Computed values

Zr₆Bi₂Te (space group Amm2, no. 38)
functional: DFT (r2SCAN)
spectral width of the hyperbolic regime: 0.00 eV
average imaginary part of the interband relative permittivity (800–2500 nm): 36

CaCu₂Zn₁₀ (space group Fmmm, no. 69)
functional: DFT (r2SCAN)
spectral width of the hyperbolic regime: 0.00 eV
average imaginary part of the interband relative permittivity (800–2500 nm): 56

Sc3ZrAu4 (space group R-3m)
functional: DFT (r2SCAN)
spectral width of the hyperbolic regime: 0.00 eV
average imaginary part of the interband relative permittivity (800–2500 nm): 26

Sr2Mg3In (space group R-3m)
functional: DFT (r2SCAN)
spectral width of the hyperbolic regime: 0.00 eV
average imaginary part of the interband relative permittivity (800–2500 nm): 37

BaCaPd₂Ga₂ (space group P3̄m1, no. 164)
functional: DFT (r2SCAN)
spectral width of the hyperbolic regime: 0.12 eV
average imaginary part of the interband relative permittivity (800–2500 nm): 27

Sc₆CuAl₅ (space group Cmmm, no. 65)
functional: DFT (r2SCAN)
spectral width of the hyperbolic regime: 0.00 eV
average imaginary part of the interband relative permittivity (800–2500 nm): 19

BaCaPdAg (space group R3m)
functional: DFT (r2SCAN)
spectral width of the hyperbolic regime: 0.00 eV
average imaginary part of the interband relative permittivity (800–2500 nm): 24

Y₃Ru₂Ga₃ (space group Cmcm, no. 63)
functional: DFT (r2SCAN)
spectral width of the hyperbolic regime: 0.00 eV
average imaginary part of the interband relative permittivity (800–2500 nm): 35

LaNi4Si (space group Cmmm)
functional: DFT (r2SCAN)
spectral width of the hyperbolic regime: 0.00 eV
average imaginary part of the interband relative permittivity (800–2500 nm): 51

SrLa₃Al₂ (space group Pmc2₁, no. 26)
functional: DFT (r2SCAN)
spectral width of the hyperbolic regime: 0.00 eV
average imaginary part of the interband relative permittivity (800–2500 nm): 37

In₈Bi (space group I4/mmm, no. 139)
functional: DFT (r2SCAN)
spectral width of the hyperbolic regime: 0.00 eV
average imaginary part of the interband relative permittivity (800–2500 nm): 86

ZrPdZn (space group Immm)
functional: DFT (r2SCAN)
spectral width of the hyperbolic regime: 0.00 eV
average imaginary part of the interband relative permittivity (800–2500 nm): 34

BaPt₂ZnAl (space group I4̄m2, no. 119)
functional: DFT (r2SCAN)
spectral width of the hyperbolic regime: 0.00 eV
average imaginary part of the interband relative permittivity (800–2500 nm): 31

Ca₂MgZn₃Al₄ (space group P4̄m2, no. 115)
functional: DFT (r2SCAN)
spectral width of the hyperbolic regime: 0.00 eV
average imaginary part of the interband relative permittivity (800–2500 nm): 23

Mg₈NiGa₂ (space group C2/m, no. 12)
functional: DFT (r2SCAN)
spectral width of the hyperbolic regime: 0.00 eV
average imaginary part of the interband relative permittivity (800–2500 nm): 44

Sr₂RhPd₃In₄ (space group P4̄m2, no. 115)
functional: DFT (r2SCAN)
spectral width of the hyperbolic regime: 0.00 eV
average imaginary part of the interband relative permittivity (800–2500 nm): 44